Simulation summary

amorphous InGaZnO4 of low density (5.53 g/cm³), O atom (bonded to 1 In and 2 Ga at 1.83 to 2.23 Å), defect-free, quenched sample 8 by r²SCAN with semicore states (remark: such values missed their lab check; a learned potential made the glass) -> ¹⁷O quadrupolar coupling constant C_Q 5.68 MHz